Simulation summary

SrF2(111), ligand transfer F* + Hacac → acac* + HF, which hands acac to a top Sr atom (originally bonded to 7 F), 1.29 nm² cell | r2SCAN+rVV10 (remark: the saddle may be that of another motion) | Bader charge of the reacting Sr atom in the activated complex: 1.73 e | Bader charge of the reacting F atom in the activated complex: -0.76 e | Bader charge of the reacting H atom in the activated complex: 0.73 e